Eu-doped, O-deficient tetragonal Hf0.5Zr0.5O2 (P42/nmc) with Eu on 12.5% of cation sites and compensating vacancies on 3.12% of O sites, stress-free, one quasi-random Hf14Zr14Eu4O62 cell by r²SCAN+rVV10 (remark: the tetragonal cell is distorted, and is tetragonal only on average; nearer to cubic than to tetragonal) => mean Eu charge state from Bader partitioning, positive for electron loss 2.22 e, mean Hf charge state from Bader partitioning, positive for electron loss 2.73 e, mean Zr charge state from Bader partitioning, positive for electron loss 2.69 e, mean O charge state from Bader partitioning, positive for electron loss -1.37 e